Simulation summary

- LiCs$_{2}$NF$_{6}$ (space group Fm$\bar{3}$m, no. 225), under 9 GPa: QSGW calculated E$_{g}$ (direct) 6.277 eV
- PtNi$_{2}$Si (space group Pmma, no. 51): MACE-MPA-0 (machine-learned potential) (remark: doubtful: the cell's symmetry or starting geometry may have kept it from a lower structure) average volume per atom 12 Å3/atom
- FeBi$_{2}$TiO$_{6}$ (space group R3, no. 146): MACE-MPA-0 (machine-learned potential) minimum optical phonon frequency ω$_{min}$ at the Γ point (imaginary modes negative) 82.47 cm-1
- ZnIrCa$_{2}$O$_{6}$ (space group R3, no. 146): r2SCAN magnetic moment per atom 0.3 Bohr magnetons per atom